hexagonal GST-147, Pt-for-Sb substitution (site 1 of 2), sublattice concentration 1/16 / r2SCAN+rVV10 / lattice parameter a 4.252 Å / lattice parameter c 23.93 Å / ⟨d⟩ from the doped site to its 6 NNs 2.786 Å / lattice volume change on a per-atom basis -1.684 %
NiTa₂O₆ (nickel tantalate) [P4₂/mnm], Cd-for-Ni substitution, sublattice concentration 1/4 / AM05 / net spin magnetic moment per cell 6 μ_B / maximum atom-resolved spin moment 1.546 μ_B
GaSF [P3m1], two-dimensional structure, thickness 1 layer / HSE06+D3(BJ) / calculated E_g 4.78 eV
ZrTa₃C₄ [R3̄m], neutral missing Ta atom (site 2 of 2), 32-atom supercell / LAK / near-Fermi-level density of states (DOS, window half-width ≈ 0.4 eV) 0.223 states/eV per atom
(100) LaCu₃P₂ surface [C2/m], 6.6 Å slab / MACE-MPA-0 (machine-learned potential) / surface formation energy 1.24 J/m^2
RuB [P63/mmc], (10-10) surface, 4.9 Å film / SG4 / near-Fermi-level density of states (DOS, window half-width ≈ 0.2 eV) 0.628 states/eV per atom
HfTi₅V₂N₄ [Pm] / SCAN+rVV10 / near-Fermi-level density of states (DOS, window half-width ≈ 0.4 eV) 0.534 states/eV per atom
InGaSe₂ [Pmm2], two-dimensional structure, thickness 1 layer / r²SCAN / calculated E_g^dir 2.221 eV
MoPt₂Cu [P4/mmm] / SOGGA (remark: doubtful: it includes the strain energy of another functional's geometry) / heat of formation -0.30 eV atom⁻¹
ScTi3 [Cmcm], (001) surface, 4.7 Å film / GGA-PBEsol / work function φ 3.85 eV
LaCoSb2 [P4/nmm], (101) surface, 4.0 Å film / HSE06 (remark: doubtful: it includes the strain energy of another functional's geometry) / surface formation energy 0.78 J/m^2
Na₂SiN₂ [C2/m] / SevenNet-0 (machine-learned potential) (remark: doubtful) / bulk elastic modulus 39 GPa
Ta₃Nb₂C₂N₃ [P3m1], neutral missing N atom (next to 6 Ta), 40-atom supercell / LDA / near-Fermi-level density of states (DOS, window half-width ≈ 0.4 eV) 0.435 states/eV per atom
(101̄0) CoPt₂Ni₃ surface [P3̄m1], 4.6 Å slab / GGA-PBEsol / magnetic moment per atom 0.82 μB/atom
Al₈PAs₃Sb₄ [Pm], neutral missing Sb atom (site 4 of 4), 32-atom supercell / r²SCAN (remark: doubtful) / net spin magnetic moment per cell 0.333 μ_B / maximum atom-resolved spin moment 0.044 μ_B
MgTe (magnesium telluride) [R3̄m], two-dimensional structure, 3 monolayers / r2SCAN+D3(BJ) / conduction band minimum below the vacuum level 3.05 eV